compound, system, theory, remark, net Mo growth per cycle at 100 °C [atoms/nm²], net Mo growth per cycle at 200 °C [atoms/nm²], net Mo growth per cycle at 300 °C [atoms/nm²], net Mo growth per cycle at 400 °C [atoms/nm²]
"thermal ALD of Mo on Mo(110) from MoCl5, then Al(CH3)3", "doses: 10 Pa for 2 s then 100 Pa for 10 s, with 5 s purges", a mean-field microkinetic model on rev-vdW-DF2 (worse than guessing on published processes), "this model missed its lab check; saturation is unsure, as dense layers rebuild the surface; no growth of Mo, with solid C favoured; that may be false, as this functional puts deposition too far uphill", 0.00, 0.00, 0.00, 0.00